Simulation summary

## MgZrIrCo [F$\bar{4}$3m], +3% biaxial strain parallel to (110), zero out-of-plane strain
MN15-L results
N(E) within ~0.2 eV of E$_{F}$: 0.367 states/eV per atom
mean Fermi speed: 3.368 10⁵ m/s

## Ba$_{2}$Cd$_{3}$Ag [R$\bar{3}$m]
DFT-r2SCAN results
atomic volume: 29.4 Å³ per atom

## CsZnInBr$_{2}$Cl$_{4}$ [C2]
DFT (LDA) results
remark: doubtful: it includes the strain energy of another functional's geometry
heat of formation: -1.43 eV per atom

## ordered Cd$_{0.8}$Zn$_{0.2}$S [I$\bar{4}$m2]
PBE0 results
calculated E$_{g}$^dir: 2.936 eV

## VPt3 [Pm-3m]
DFT-PBEsol results
N(E) within ~0.2 eV of E$_{F}$: 1.069 states/eV per atom
mean Fermi speed: 2.501 10⁵ m/s
spin polarization ratio near the Fermi energy: 74.00 %
highest spin magnetic moment among all atomic sites: 1.430 μ_B
measured: VPt3 (phase not stated): ordered moment = 1 μB (for V, 1.7 K, atomically ordered)

## CdZn4Se5 [R3m], -2.25% biaxial strain in the (0001) plane, other dimensions held
DFT-r2SCAN results
E$_{strained}$ − E$_{unstrained}$: 11.35 meV atom⁻¹
mean in-plane stress (negative in compression): -3.554 GPa

## Sb3Ga2PAs4 [Imm2]
optPBE-vdW results
heat of formation: 0.08 eV per atom

## Li$_{2}$MgGeTe$_{4}$ [I$\bar{4}$], ε$_{biax}$ = -1% in the (001) plane
CHGNet 0.3.0 (machine-learned potential) results
atomic volume: 31.0 Å³ per atom

## ordered In$_{0.5}$Ga$_{0.5}$N [R$\bar{3}$m], +1.6% biaxial strain parallel to (10$\bar{1}$0), zero out-of-plane strain
LAK results
E$_{strained}$ − E$_{unstrained}$: 7.503 meV atom⁻¹
mean in-plane stress (negative in compression): 6.718 GPa

## Pd$_{2}$Si$_{3}$ [P6$_{3}$/mmc]
DFT-PBEsol results
elastic stiffness c33: 277.6 GPa
elastic stiffness c44: 4.66 GPa
Poisson's ratio (Voigt–Reuss–Hill average): 0.451

## FePd$_{2}$Cu [P4/mmm]
rev-vdW-DF2 results
N(E) within ~0.2 eV of E$_{F}$: 0.697 states/eV per atom
mean Fermi speed: 4.323 10⁵ m/s
spin polarization ratio near the Fermi energy: -53.91 %
highest spin magnetic moment among all atomic sites: 2.951 μ_B

## Cu$_{2}$Al [I4/mmm]
DFT-HSE06 results
heat of formation: -0.23 eV per atom
measured: Cu2Al (phase not stated): formation enthalpy = -16.5 kcal/mol, or -0.239 eV/atom (298 K)

## Rb4PbP2 [R-3m]
BEEF-vdW results
atomic volume: 46.3 Å³ per atom

## Zr$_{2}$TiSn [P4/mmm]
OFR2 results
N(E) within ~0.4 eV of E$_{F}$: 1.251 states/eV per atom

## Co$_{2}$Ni$_{3}$Ag [P4/mmm], ε$_{biax}$ = -1.5% in the (001) plane
MGGAC results
net magnetization: 0.97 μB/atom

## MgCdS2 [R3m]
DFT-PBEsol results
relative energy vs. the P$\bar{4}$m2 polymorph: 1.96 meV atom⁻¹